Computed values

Ge5 Si1 [P3m1], +1.6% [0001] uniaxial strain; Tersoff (force field); E_strain: 2.727 meV atom⁻¹; σ_uniaxial (tensile > 0): 2.455 GPa
ordered Mg0.5Cd0.25Zn0.25O [P-4m2], -1% [001] uniaxial strain; SevenNet-0 (machine-learned potential); E_strain: 0.191 meV atom⁻¹; σ_uniaxial (tensile > 0): -0.447 GPa
boron monoselenide [R-3m], biaxially strained by +1.6% in the (0001) plane, cell otherwise fixed; r2SCAN+D4; E_strain: 7.122 meV atom⁻¹; average of the two in-plane principal stresses (tension taken as positive): 4.307 GPa
wurtzite-derived beryllium silicon nitride, (001)-plane biaxial strain: +1.6%; DFT-r2SCAN; E_strain: 7.796 meV atom⁻¹; average of the two in-plane principal stresses (tension taken as positive): 9.067 GPa
beryllium mercury zinc sulfide BeHgZnS3 [Imm2], (100)-plane biaxial strain: +1.5%; DFT-PBEsol; E_strain: 3.772 meV atom⁻¹; average of the two in-plane principal stresses (tension taken as positive): 2.092 GPa
ordered Sc0.5Al0.5N [R-3m], (0001)-plane biaxial strain: +1%; DFT-r2SCAN; E_strain: 3.345 meV atom⁻¹; average of the two in-plane principal stresses (tension taken as positive): 5.657 GPa
barium strontium tungsten oxide Ba2SrW2O9 [R-3m], +2.25% shear deformation between [1-100] and [0001]; BLYP; E_strain: 0.965 meV atom⁻¹; τ_shear: 0.924 GPa
VMnAl2 [F-43m], -2% uniaxial strain along [110]; DFT-PBEsol; E_strain: 2.744 meV atom⁻¹; σ_uniaxial (tensile > 0): -3.423 GPa
bismuth oxysulfide [Pnnm], +1% [001] uniaxial strain; DFT-PBEsol; E_strain: 0.696 meV atom⁻¹; σ_uniaxial (tensile > 0): 1.286 GPa
ordered Mg0.5Cd0.25Zn0.25Te [P-4m2], (110)-plane biaxial strain: +3%; DFT-PBEsol; E_strain: 6.839 meV atom⁻¹; average of the two in-plane principal stresses (tension taken as positive): 1.129 GPa
ordered Sc0.75In0.25N [Pm-3m], -3% [111] uniaxial strain; MACE-MPA-0+D3(BJ) (machine-learned potential); E_strain: 12.12 meV atom⁻¹; σ_uniaxial (tensile > 0): -11.15 GPa
InBiO2 [P63/mmc], -2.4% biaxial strain in the (11-20) plane; DFT-PBEsol (remark: doubtful); E_strain: 12.34 meV atom⁻¹